YCuO3 (Pbcm) was studied in r2SCAN + spin-orbit coupling, where its spin splitting of the valence band equals 0.00 meV, its spin-splitting coefficient α_VB equals 0.00 eV Å, its spin splitting of the conduction band equals 0.00 meV and its CB spin-splitting coefficient α equals 0.00 eV Å.

Within r2SCAN+rVV10, PtGa2Cl8 (C2/m) is found to have a Ga–Cl nearest-neighbor distance of 2.11 Å and a Pt–Cl nearest-neighbor distance of 2.31 Å.